First-principles data

Li2Fe2OSe3 (space group C2) / r²SCAN / total magnetic moment per atom 0.00 μB/atom
Na₂RuVO₆ (space group #1) / r²SCAN / total magnetic moment per atom 0.00 μB/atom
NdIrSb (space group #186) / r²SCAN (remark: 4f moments left out) / total magnetic moment per atom 0.00 μB/atom
CaMnGe (space group #38) / r²SCAN (remark: the magnetic order is undecided) / total magnetic moment per atom 0.42 μB/atom
CaLaCd₂ (space group #225) / r²SCAN / total magnetic moment per atom 0.00 μB/atom
Co₉O₁₀ (space group #3) / r2SCAN+U / total magnetic moment per atom 0.00 μB/atom
Sr₂MgSb₂ (space group #72) / GGA-PBE / total magnetic moment per atom 0.00 μB/atom
γ-LiBO₂ / r2SCAN+D4 / total magnetic moment per atom 0.00 μB/atom